DFT results

Within r²SCAN, In7HgP4As4 (P1) (middle pair) (remark: doubtful: the cell, or its vacuum, may be too small for this result) is found to have a pair association energy (negative favors association) of 0.094 eV. Within GGA-PBEsol, SrMg2Rh2 (P4/mbm) is found to have a cell volume per atom of 18.5 Å3/atom.